DFT results

When MoSeTe [P-6m2] (-0.75% biaxial strain in the (0001) plane) is calculated with PBE+D3(BJ), the strain energy per atom is 1.600 meV atom⁻¹ and the ⟨σ∥⟩ (tension positive) is -1.468 GPa.